ordered Hf0.75Zr0.25C (P-6m2) by rSCAN (remark: doubtful: it includes the strain energy of another functional's geometry) → formation energy -0.9 eV/atom
ordered TlCu3Se1.5S0.5 (Cm) by HSE06 hybrid DFT → formation energy -0.3 eV/atom
Pd3Ag2AuO6 (P2/m) by r2SCAN meta-GGA → density of states within about 0.4 eV of the Fermi level 0.331 states/eV per atom, highest zone-centre vibration of the computed cell 604.5 cm⁻¹, energy of mixing from PdAgO2 and PdAuO2 in the Pmmm structure -27.37 meV/atom
InGaScAsS3 (Cm) by SCAN+rVV10 (remark: doubtful) → mean electron effective mass 0.24 m_e
VIn2F4 (I4/mmm) by r2SCAN meta-GGA → elastic constant C44 -2.48 GPa, largest spin moment on one atom 1.739 μB
GeSe (Cmcm) by rVV10 → lowest optical phonon at the zone centre (negative if imaginary) 31.94 cm⁻¹
BaY2O2 (I4/mmm) by HSE06 hybrid DFT → bulk modulus 35 GPa
YRuGa5 (P4/mmm) by DFT (PBEsol) → lowest optical phonon at the zone centre (negative if imaginary) 84.14 cm⁻¹, resistivity from phonons at 300 K (in the basal plane) 17.78 μΩ cm, resistivity from phonons at 300 K (along c) 20.11 μΩ cm, electron-phonon coupling constant λ 0.395, electrons' mean free path at 300 K 8.047 nm